Pt(NO3)2 [#14] by r2SCAN+rVV10 => mean on site force constant (Pt) 444 N/m, mean on site force constant (N) 891 N/m, mean on site force constant (O) 408 N/m